Formula & Symmetry & Case & Functional & Result \\
\hline
Zr2CoH5 & P4/ncc & (211) surface, ending in H over H and H & r²SCAN & displacement of surface hydrogen atoms away from the middle of the slab 0.03 Å \\
Ta$_{2}$Mo$_{2}$C$_{3}$(3 1 $\bar{1}$) surface & C2/m, No. 12 & terminated by Mo over Ta$_{2}$C$_{3}$ & r²SCAN & displacement of surface molybdenum atoms away from the middle of the slab -0.27 Å \\
NaCl-type SrS(2 1 0) surface & - & terminated by half a plane of SrS over SrS & r²SCAN+rVV10 & displacement of surface strontium atoms away from the middle of the slab -0.09 Å; displacement of surface sulfur atoms away from the middle of the slab 0.00 Å \\
hcp Ho(10$\bar{1}$0) surface & - & terminated by Ho over Ho & r²SCAN & displacement of surface holmium atoms away from the middle of the slab -0.09 Å \\
Bi$_{3}$NbO$_{7}$(1 1 0) surface & C222$_{1}$, No. 20 & terminated by half a plane of O over Bi, Bi, half a plane of O and O & r²SCAN & displacement of surface oxygen atoms away from the middle of the slab -0.35 Å \\
BaRuO$_{4}$F(0 1 0) surface & P$\bar{1}$, No. 2 & terminated by O over O & r²SCAN & displacement of surface oxygen atoms away from the middle of the slab 0.03 Å \\
CsNiCl$_{3}$(21$\bar{3}$0) surface & P6$_{3}$/mmc, No. 194 & terminated by Cl over Cl, Cs and Cl & r²SCAN+U+rVV10 & displacement of surface chlorine atoms away from the middle of the slab -0.06 Å \\
Cd$_{2}$Zn$_{2}$Te$_{3}$Se(1 0 1) surface & C2, No. 5 & terminated by Cd$_{2}$Zn$_{2}$Te$_{3}$Se over Cd$_{2}$Zn$_{2}$Te$_{3}$Se & r²SCAN+rVV10 & displacement of surface tellurium atoms away from the middle of the slab 0.24 Å; displacement of surface cadmium atoms away from the middle of the slab -0.55 Å; displacement of surface zinc atoms away from the middle of the slab -0.55 Å; displacement of surface selenium atoms away from the middle of the slab 0.09 Å \\
CaPd$_{2}$Ge$_{2}$(1 0 1) surface & I4/mmm, No. 139 & terminated by half a plane of Ca over Pd & r²SCAN & displacement of surface calcium atoms away from the middle of the slab -0.36 Å \\
NdAuAl(0 0 1) surface & Pnma, No. 62 & terminated by Nd over Au & r²SCAN & displacement of surface neodymium atoms away from the middle of the slab -0.07 Å \\
Sr$_{2}$GaAsSe$_{5}$(1 0 0) surface & Cmc2$_{1}$, No. 36 & terminated by Sr$_{2}$GaAsSe$_{5}$ over Sr$_{2}$GaAsSe$_{5}$ & r²SCAN+rVV10 & displacement of surface strontium atoms away from the middle of the slab -0.15 Å; displacement of surface arsenic atoms away from the middle of the slab -0.36 Å; displacement of surface gallium atoms away from the middle of the slab -0.42 Å \\
BaSn2Sb2 & R-3m & (10-11) surface, ending in half a plane of Ba over Sn & r²SCAN+rVV10 & displacement of surface barium atoms away from the middle of the slab -0.14 Å \\
MnCoGa & I4mm & (110) surface, ending in MnCoGa over MnCoGa & r²SCAN & displacement of surface manganese atoms away from the middle of the slab 0.05 Å; displacement of surface cobalt atoms away from the middle of the slab -0.14 Å; displacement of surface gallium atoms away from the middle of the slab 0.15 Å \\
Na$_{3}$AlS$_{3}$(1 0 $\bar{2}$) surface & P2$_{1}$/c, No. 14 & terminated by Na over Na and 2 S & r²SCAN & displacement of surface sodium atoms away from the middle of the slab -0.25 Å \\
La$_{5}$Ti$_{2}$O$_{12}$(1 1 $\bar{2}$) surface & C2/m, No. 12 & terminated by O over TiO$_{4}$, O and 5 La & r²SCAN & displacement of surface oxygen atoms away from the middle of the slab -0.11 Å \\
TaPt$_{3}$(0 1 0) surface & Pmmn, No. 59 & terminated by half a plane of TaPt over 2 Pt & r²SCAN & displacement of surface tantalum atoms away from the middle of the slab -0.30 Å; displacement of surface platinum atoms away from the middle of the slab -0.04 Å \\